First-principles data

Task: estimate the hybrid DFT (HSE06) result for orthorhombic Mg4Te3S (No. 31).
Answer: ε∞ 4.73, refraction index 2.18, n_max − n_min 0.034, normal-incidence reflectance below the band gap 0.137 and clamped-ion polarisability 32.1 Å³ per formula unit

Task: estimate the HSE06+SOC result for holes in orthorhombic Sr2VN3 (No. 64).
Answer: thermopower at 300 K for a doping level of 1e+18 cm⁻³ 593 uV/K, thermopower at 300 K for a doping level of 1e+19 cm⁻³ 396 uV/K, thermopower at 300 K for a doping level of 1e+20 cm⁻³ 205 uV/K and thermopower at 300 K for a doping level of 1e+21 cm⁻³ 46 uV/K

Q: What does DFT (r2SCAN) give for tetragonal Na2U2SiO8F2 (No. 141)?
A: The static relative permittivity is 10.

Task: estimate the r²SCAN+rVV10 result for orthorhombic PuI3 (No. 63).
Answer: E_f -1.4 eV/atom
In the lab, it shows a formation enthalpy of -133 kcal/mol (298 K).

Task: estimate the DFT (r2SCAN) result for orthorhombic BaCaTi2O6 (No. 38) (at 600 K).
Answer: upper cut-off frequency enclosing 50% of the integrated spectral thermal conductivity κ(ω) 81 1/cm and upper cut-off frequency enclosing 90% of the integrated spectral thermal conductivity κ(ω) 388 1/cm

Task: estimate the DFT (r2SCAN) result for trigonal La2O2(CN2) (No. 164) (at 300 K).
Answer: median heat-carrier speed in the least thermally conductive direction 2.1 km/s and median phonon lifetime (heat-carrying modes, minimum-κ direction) 11 ps

Task: estimate the DFT (r2SCAN) result for orthorhombic La7GdO12 (No. 24).
Answer: phonon contribution to the Helmholtz free energy (T = 50 K) 47 meV per atom, phonon contribution to the Helmholtz free energy (T = 100 K) 45 meV per atom, phonon contribution to the Helmholtz free energy (T = 200 K) 33 meV per atom, phonon contribution to the Helmholtz free energy (T = 298 K) 11 meV per atom, phonon contribution to the Helmholtz free energy (T = 600 K) -96 meV per atom and phonon contribution to the Helmholtz free energy (T = 1000 K) -295 meV per atom

Task: estimate the DFT (r2SCAN) result for monoclinic CaAlH5 (No. 14) (at 600 K).
Answer: phonon thermal conductivity 2.8 W m-1 K-1, κL (isotopically pure) 2.8 W m-1 K-1, phonon thermal conductivity κph in grains of size 100 nm 2.5 W m-1 K-1, phonon thermal diffusivity 0.94 mm²/s, CV 2.96 MJ/(m³ K) and heat-capacity-weighted phonon–phonon linewidth in per cent of frequency 6.4

Q: What does r²SCAN+SOC give for holes in trigonal YCu2InO4 (No. 164) (remark: The undoped crystal's own electrons and holes change the coefficient by 10 μV/K or more up to 10¹⁸ per cm³ at 600 K and up to 10¹⁹ at 900 K, and the second set's often at heavier doping and lower temperature too. Those values, of which some even have their sign reversed, hang on the gap, and on giving electrons and holes the same relaxation time. r2SCAN usually makes a gap too narrow. HSE06 gives these bands a gap of 1.89 eV)?
A: The thermopower at 900 K for a doping level of 1e+18 cm⁻³ is -202 uV/K, the thermopower at 900 K for a doping level of 1e+19 cm⁻³ is 525 uV/K, the thermopower at 900 K for a doping level of 1e+20 cm⁻³ is 477 uV/K and the thermopower at 900 K for a doping level of 1e+21 cm⁻³ is 279 uV/K.

Task: estimate the DFT (r2SCAN) result for tetragonal ZnBeSe2 (No. 115) (remark: signs depend on the cell's orientation).
Answer: r51^ion -0.06 pm/V and r13^ion -0.37 pm/V

Task: estimate the r²SCAN+SOC result for Cs2TeI6 (Fm-3m) (remark: The undoped crystal's own electrons and holes change the coefficient by 10 μV/K or more up to 10¹⁸ per cm³ at 900 K, and the second set's often at heavier doping and lower temperature too. Those values hang on the gap, and on giving electrons and holes the same relaxation time. r2SCAN usually makes a gap too narrow. HSE06 gives these bands a gap of 1.58 eV).
Answer: intrinsic carrier concentration at 900 K 1e+17 cm^-3

Task: estimate the r²SCAN+SOC result for monoclinic Ga2AlAsTe3 (No. 8) (remark: The undoped crystal's own electrons and holes change the coefficient by 10 μV/K or more up to 10¹⁹ per cm³ at 600 K and up to 10¹⁹ at 900 K, and the second set's often at heavier doping and lower temperature too. Those values, of which some even have their sign reversed, hang on the gap, and on giving electrons and holes the same relaxation time. r2SCAN usually makes a gap too narrow. HSE06 gives these bands a gap of 0.75 eV).
Answer: smallest principal value of intrinsic σ/τ at 300 K 0.00031 ×10¹⁸ per Ω m s, smallest principal value of intrinsic σ/τ at 600 K 0.053 ×10¹⁸ per Ω m s and smallest principal value of intrinsic σ/τ at 900 K 0.34 ×10¹⁸ per Ω m s

Task: estimate the HSE06+SOC result for electrons in Bi10Mo3O24 (C2).
Answer: thermopower at 900 K for a doping level of 1e+18 cm⁻³ -737 uV/K, thermopower at 900 K for a doping level of 1e+19 cm⁻³ -538 uV/K, thermopower at 900 K for a doping level of 1e+20 cm⁻³ -340 uV/K and thermopower at 900 K for a doping level of 1e+21 cm⁻³ -142 uV/K

Q: What does r²SCAN+SOC give for electrons in Sr2ScNbO6 (P21/c)?
A: The thermopower at 600 K for a doping level of 1e+18 cm⁻³ is -726 uV/K, the thermopower at 600 K for a doping level of 1e+19 cm⁻³ is -528 uV/K, the thermopower at 600 K for a doping level of 1e+20 cm⁻³ is -334 uV/K and the thermopower at 600 K for a doping level of 1e+21 cm⁻³ is -152 uV/K.

Task: estimate the DFT (r2SCAN) result for orthorhombic La2TeO6 (No. 19).
Answer: square of the largest thickness-shear coupling factor k 0.6 %, highest e31,f under substrate clamping 0.33 C/m² and energy harvesting figure of merit in the optimum orientation 0.9 GPa

Task: estimate the DFT (PBEsol) result for rhombohedral Ni3Cu (No. 166).
Answer: Drude plasma energy ħω_p in the majority-spin channel 4.9 eV, majority-spin density of states at the Fermi level 0.19 per eV per atom, EPC constant λ (majority spin) 0.06, transport e-ph coupling strength of majority-spin electrons 0.059, minority-spin plasma energy 3.6 eV and density of states at the Fermi energy in the minority spin channel 1.18 per eV per atom